First-principles data

OH/η2-CuAl(001) (Al/Cu-terminated, b < c < a setting), surface cell area 1.23 nm² | rev-vdW-DF2 (remark: not checked against measurements; the surface itself rearranges; lies above a mixture of thinner and denser layers in rev-vdW-DF2) | mean reaction energy per adsorbate for forming the adlayer from H2O(g) and H2(g), at 2.4 nm⁻² -1.48 eV
Al-terminated D023-ZrAl3(110) slab with adsorbed atomic O, surface cell area 1.47 nm² | optB88-vdW//rev-vdW-DF2 (remark: not checked against measurements; the surface itself rearranges; lies above a mixture of thinner and denser layers in rev-vdW-DF2) | integral formation energy per adsorbate at 8.2 nm⁻², referred to gaseous O2 -4.52 eV | integral formation energy per adsorbate at 12.2 nm⁻², referred to gaseous O2 -4.56 eV | integral formation energy per adsorbate at 16.3 nm⁻², referred to gaseous O2 -4.63 eV
an adlayer of dmap on Al-terminated NiAl(100), 1.49 nm² cell, dmap: 1-dimethylamino-2-propoxide | rev-vdW-DF2 (remark: not checked against measurements; a forced packing, past saturation) | E_form per adsorbate (average), coverage 5.4 nm⁻², gas-phase references CH4, H2O, NH3 and H2 3.42 eV | E_form per adsorbate (average), coverage 6.0 nm⁻², gas-phase references CH4, H2O, NH3 and H2 3.88 eV
adlayer of iPr-amd on Al/Cu-terminated θ-CuAl2(101), 1.88 nm² cell, iPr-amd: N,N'-diisopropylacetamidinate | RPBE//rev-vdW-DF2 (remark: not checked against measurements; the surface itself rearranges; at best metastable in rev-vdW-DF2; may be far too high, as forms that rebuild the surface were set aside) | integral formation energy per adsorbate at 2.7 nm⁻² coverage, vs. CH4(g), NH3(g) and H2(g) 10.62 eV
an adlayer of CH3O on Ir(100), 1.19 nm² cell | optB88-vdW//rev-vdW-DF2 (remark: at best metastable in rev-vdW-DF2; a forced packing, past saturation) | integral formation energy per adsorbate at 11.8 nm⁻² coverage, vs. CH4(g), H2O(g) and H2(g) 1.59 eV
SiCl adlayer on the Si/Ti-terminated Ti5Si3(0001) surface, surface cell area 1.44 nm² | r2SCAN+rVV10//rev-vdW-DF2 (remark: not checked against measurements; run without spin, with rev-vdW-DF2's change with spin added) | integral formation energy per adsorbate at 8.3 nm⁻² coverage, vs. SiH4(g), HCl(g) and H2(g) -1.37 eV | integral formation energy per adsorbate at 10.4 nm⁻² coverage, vs. SiH4(g), HCl(g) and H2(g) -1.20 eV